Simulation summary

| compound | symmetry | system | method | remark | result |
|---|---|---|---|---|---|
| CoCrGe<sub>2</sub> | P2<sub>1</sub> | under uniaxial strain of -3% in the [001] direction, other dimensions fixed | vdW-DF2 | - | density of states N(E) averaged over approximately E<sub>F</sub> ± 0.2 eV 0.700 states/eV per atom; near-E<sub>F</sub> spin polarization -12.50 %; max. atomic spin moment m<sub>s</sub> 0.865 Bohr magnetons |
| tetragonal pentamolybdenum trisilicide | I4/mcm | biaxial ε<sub>∥</sub> = -0.5%, (001) plane | PBE | - | density of states N(E) averaged over approximately E<sub>F</sub> ± 0.4 eV 0.657 states/eV per atom; elastic strain energy 1.234 meV atom⁻¹; avg. in-plane stress (+ = tension) -2.532 GPa |
| Ag<sub>5</sub>CuSn<sub>2</sub> | Pm | - | PET-MAD-S 1.6 (machine-learned potential) | - | formation energy 0.06 eV/atom |
| Hf<sub>2</sub>CO | R-3m | - | LDA | - | formation energy -2.05 eV/atom |
| B4 magnesium monoxide | - | biaxial ε<sub>∥</sub> = +0.75%, (0001) plane | PBE+D3 | - | elastic strain energy 0.462 meV atom⁻¹; avg. in-plane stress (+ = tension) 0.660 GPa |
| ordered ZnS<sub>0.8</sub>Se<sub>0.2</sub> | I-4m2 | biaxial ε<sub>∥</sub> = -1.2%, (001) plane | HSEsol | - | theoretical energy band gap 2.93 eV |
| FeB-type titanium monosilicide | Pnma | biaxial ε<sub>∥</sub> = +3.6%, (001) plane | PET-OMat-S (machine-learned potential) | - | elastic strain energy 34.29 meV atom⁻¹; avg. in-plane stress (+ = tension) 9.471 GPa |
| BaPd<sub>2</sub>CSe | P4mm | biaxial ε<sub>∥</sub> = +1%, (100) plane | PBE | - | theoretical energy band gap 0.00 eV |
| CuNi3 | Pm-3m | at 8 GPa | LDA | doubtful | density of states N(E) averaged over approximately E<sub>F</sub> ± 0.2 eV 1.213 states/eV per atom; near-E<sub>F</sub> spin polarization -38.27 % |
| Ti<sub>2</sub>TaAl<sub>3</sub> | P4/mmm | - | PBEsol | - | formation energy -0.36 eV/atom |
| CaCuAlSb2 | P3m1 | +1.5% biaxial strain in the (0001) plane, other dimensions held | vdW-DF-C09 | - | density of states N(E) averaged over approximately E<sub>F</sub> ± 0.2 eV 0.073 states/eV per atom; elastic strain energy 5.060 meV atom⁻¹; avg. in-plane stress (+ = tension) 2.056 GPa |
| Mg<sub>5</sub>MnSe<sub>2</sub>Te<sub>4</sub> | Cm | fixed Cd<sub>5</sub>MnSe<sub>2</sub>Te<sub>4</sub> cell | PBE | - | max. atomic spin moment m<sub>s</sub> 4.304 Bohr magnetons |
| Sc<sub>3</sub>PbC | Pm-3m | biaxial ε<sub>∥</sub> = +1.5%, (001) plane | PBE | - | crystal density 6.052 g/cm3; mean NN distance 2.481 angstrom; shortest bond length from Sc to its first coordination sphere 2.267 angstrom; longest Sc bond length in the first coordination shell 2.314 angstrom; ε<sub>zz</sub> (z normal to the (001) plane) -0.573 % |
| ordered Sn<sub>0.25</sub>Ge<sub>0.75</sub>Se | Pm | -3.6% uniaxial deformation along [010] | rev-vdW-DF2 | - | volume 24.4 Å3/atom |
| GaAl<sub>2</sub>P<sub>3</sub> | P3m1 | - | WC | - | theoretical energy band gap 1.44 eV |
| PbB<sub>2</sub>GeO<sub>6</sub> | R-3 | - | r2SCAN | - | harmonic average of the effective mass of holes over crystal directions 1.671 mₑ |